Simulation summary

According to DFT (r2SCAN), MoReV2 (#225) has a G-modulus of 118 GPa and a tensile modulus of 310 GPa.